We ran PBEsol on CrNbS4 [Cmmm] and found that its density of electronic states g(E) within roughly 0.2 eV on either side of the Fermi level is 0.504 states/eV per atom, its spin polarization around the Fermi energy is 23.30 % and its maximum atom-resolved spin moment is 2.051 Bohr magnetons.
We ran HSEsol on ordered Sc₀.₅In₀.₅N [P3m1, no. 156] (-2% (0001) biaxial strain) and found that its calculated minimum direct band gap is 2.465 eV.
We ran PBEsol on indium monotelluride [Fm3̄m, no. 225] (-3% uniaxial strain parallel to [001]) and found that its min. optical phonon freq. at Γ (imag. as negative) is 77.51 1/cm.
We ran PBEsol on In [Fm-3m] (remark: doubtful) and found that its ⟨vF⟩ is 14.32 10⁵ m/s.
When Cd4SeTe3 [Pm] is calculated with bond-order (force field), the cell volume per atom is 32.3 A^3/atom.
When HfZr₅N₆ [P6̄m2, no. 187] (sheared by +1.5% between the [0001] and [11̄00] axes) is calculated with PET-OMat-S (machine-learned potential), the strain energy is 0.944 meV/atom and the τ_shear is 1.655 GPa.
We ran PBE+U on RbMnB3F12 [Cm] and found that its calculated band gap on the k-point mesh, which may exceed the true gap (0 if below 0.1 eV) is 5.88 eV.
When ordered Ge₀.₂Si₀.₈ [C2/m, no. 12] (+2% uniaxial strain parallel to [010]) is calculated with GFN1-xTB (tight binding), the effective mass of electrons is 0.40 m_e.